{"formula": "Sr(OH)₂·H₂O", "sg": "#26", "case": "CB electrons", "xc": "HSE06+SOC", "(S²σ/τ)_max at room temperature [×10¹⁰ W/(m K² s)]": 2.9, "(S²σ/τ)_max at T = 600 K [×10¹⁰ W/(m K² s)]": 8.1, "(S²σ/τ)_max at T = 900 K [×10¹⁰ W/(m K² s)]": 15}
{"formula": "C₃H₄AgN₃", "sg": "#33", "xc": "r2SCAN and r2SCAN+rVV10", "largest electro-optic tensor element r_ij [pm/V]": 1.07, "maximum electro-optic figure of merit n³r [pm/V]": 5.81, "largest n³r divided by the dielectric constant along the field [pm/V]": 1.51}